Calculated properties

- Ir(111), with a quarter layer of O in fcc hollows (2×2), C atom (bonded to H and 2 C; C-C 1.38 to 1.48 Å) of intact adsorbed MgCp2, coverage 0.98 per nm²: r2SCAN ΔSCF on r2SCAN+rVV10 geometries (remark: its lab check passed, but had no case like this; partly dissociated, with a bond stretched by over 18%) binding energy of the C 1s photoemission line (zero at the Fermi level, calibrated using one measured line) 283.71 eV
- amorphous Al2O3 surface at a coverage of 7.2 OH per nm², C atom (bonded to 3 H and C) of intact adsorbed BuOH, coverage = 0.90/nm2: HSE06 ΔSCF on r2SCAN+rVV10 geometries (remark: one small patch, and a learned potential made the glass; the surface is metastable, as it has a lower form) C 1s BE (vs. E_vac of the adsorbate-free surface, one-point calibration to experiment) 290.13 eV
- Si0.5Ge0.5(100)-2×1 with 1 ML of H (one on every dimer atom), C atom (in C5H11O2; bonded to 4 C) of reacted tBuCOOH (turned into C5H11O2 (with H from the slab, on Si)), coverage = 0.82/nm2: HSE06 ΔSCF on r2SCAN+rVV10 geometries (remark: one random arrangement of the alloy; other products may be lower) C 1s BE (vs. E_vac of the adsorbate-free surface, one-point calibration to experiment) 289.97 eV
- Si(100)-(2×1):H,OH with one of each on every dimer and all OH along the same edge of the row, C atom (in C4F5; bonded to 2 F and C; 1.1 Å above the adsorbate-free surface's top heavy atom) of reacted hexafluorobutadiene (split into C4F5 (on Si) and F (on Si)), coverage = 0.85/nm2: r2SCAN ΔSCF on r2SCAN+rVV10 geometries (remark: its lab check passed, but had no case like this; other products may be lower; less sure, as electrons probably drifted into a level that the hole pulls down) C 1s BE (vs. E_vac of the adsorbate-free surface, one-point calibration to experiment) 293.64 eV
- (0001) surface of β-Si3N4 with NH2 and NH coverages of 6.0 and 6.0 nm⁻², C atom (in C5H13O2Si; bonded to 3 H and O; 2.1 Å above the adsorbate-free surface's top heavy atom) of the adsorbed product of the step N-H* + Si(nPr)(OMe)3 → N-Si(nPr)(OMe)2* + MeOH, coverage = 0.67/nm2: r2SCAN ΔSCF on r2SCAN+rVV10 geometries (remark: its lab check passed, but had no case like this; the product may have lower forms) C 1s BE (vs. E_vac of the adsorbate-free surface, one-point calibration to experiment) 290.63 eV
- bare cubic TaN(100), distorted, C atom (bonded to H and 2 O, and to N of the surface) of intact adsorbed HCOOH, coverage 0.65 per nm²: RPBE ΔSCF on r2SCAN+rVV10 geometries (remark: its lab check passed, but had no case like this; the thin slab distorts; the surface is metastable, as it has a lower form; the slab is probably too thin, so it may be 0.4 eV off; at best metastable, as a reacted form is lower) binding energy of the C 1s photoemission line (zero at the Fermi level, calibrated using one measured line) 288.57 eV
- Mo(110) with one threefold-site O atom per two top-layer Mo atoms (2×1 periodicity), C atom (bonded to 3 H and C) of intact adsorbed BuNH2, coverage = 0.89/nm2: r2SCAN ΔSCF on r2SCAN+rVV10 geometries (remark: its lab check passed, but had no case like this; the hole is probably overscreened in this small cell) binding energy of the C 1s photoemission line (zero at the Fermi level, calibrated using one measured line) 284.75 eV
- α-cristobalite SiO2(101) surface with 4.9 single silanol groups per nm², C atom (in C16H42N4Zr; bonded to 2 H, N and C; one of 8 alike) of reacted Zr(NEt2)4 (turned into C16H42N4Zr (with H2 from the slab, on O)), coverage = 0.61/nm2: PBEsol ΔSCF on r2SCAN+rVV10 geometries (remark: its lab check passed, but had no case like this; other products may be lower) C 1s BE (vs. E_vac of the adsorbate-free surface, one-point calibration to experiment) 291.65 eV